At the r2SCAN level, K2Cu9S6 (Amm2) shows a density of 4.66 g cm⁻³, a cohesive energy per atom of 3.67 eV atom⁻¹ and a D(EF) of 0.178 per eV per atom.
In the lab, Zn2P2O7 (α, C2/c) shows a density of 4.1 g/cm³ (directly measured density). According to r2SCAN, monoclinic zinc diphosphate (P21/c, No. 14) has a density of 4.20 g cm⁻³, an energy above the lowest-energy combination of other phases of -15 meV atom⁻¹ and a cohesive energy per atom of 4.87 eV atom⁻¹.
At the r2SCAN level, cubic Y-Ni-In compound YNi4In (F-43m, No. 216) shows a volume per atom of 14 A^3/atom.
At the TASK level, rhombohedral LuScN2 (lutetium scandium nitride) (R-3m, No. 166) shows a calculated direct–fundamental bandgap difference (TASK) of 0.85 eV.
According to PBE spin-spin tensor, 3C-SiC:NV⁻ (C cap, Ge side, Sn back, strain (−2, +2, +2)%) has a D of 1744 MHz and an E of 44.0 MHz.
At the r²SCAN+rVV10 level, NaErMgCl6 (Cc) (remark: 4f moments left out) shows a magnetic moment of 0.0 μB per atom.
According to r2SCAN, Cd3SiO5 (P4/nmm) has a formation energy per atom of -1.9 eV atom⁻¹.
At the r²SCAN+rVV10 level, Pb2(HF2)(PF6)F2 (P-1) shows a volume per atom of 13 A^3/atom.
At the r²SCAN+rVV10 level, monoclinic bismuth tetroxide (C2/c, No. 15) shows a formation energy per atom of -1.2 eV atom⁻¹.
At the HSE06+D3 level, trigonal Be2AsI (P-3m1, No. 164) shows a calculated minimum direct band gap of 1.71 eV, a density of 4.56 g cm⁻³ and an energy above the lowest-energy combination of other phases of 146 meV atom⁻¹.
At the PBE level, trigonal Ba-La-Ac-Rh compound Ba2La2Ac2Rh11 (P-3m1, No. 164) shows a magnetic moment of 0.0 μB per atom.
According to HSE (33% exact exchange) with PBEsol spin-orbit and vibrational edge shifts, CuBr–CuI alloy (35% CuI) doped with Li to 10^17.9 cm⁻³ and grown at 230 °C at anion share 1 has a thermal ionisation energy of the acceptor of 0.207 eV.
According to PBE, cubic Ce-Rh compound CeRh3 (Pm-3m, No. 221) has a formation energy per atom of -0.6 eV atom⁻¹.
At the VASP (PBEsol with hybrid band edges) level, Ga-doped (10^18.7 cm⁻³) GeSi with x_Si = 50% and a growth temperature of 450 °C (remark: an upper limit) shows a log10 of the compensating charge concentration in cm⁻³ of 12.
At the a learned potential, on a structure that the potential relaxed and DFT didn't level, triclinic NiMo6S8 (nickel molybdenum sulfide) (P1, No. 1) shows a volume after relaxation with a machine-learning interatomic potential instead of DFT of 17.51 A^3/atom, a ΔEf with both energy and relaxation from an ML potential instead of DFT of -0.689 eV atom⁻¹ and a MLIP energy above competing phases (MLIP-relaxed structure, no DFT relaxation) of 72 meV atom⁻¹.
At the DFT code (PBEsol) level, SiO2: α-quartz with 1 N, 2 Na and 2 H added, and 1 O removed, in charge state +1, structure 39364f shows an E − E_start of 0.00 eV.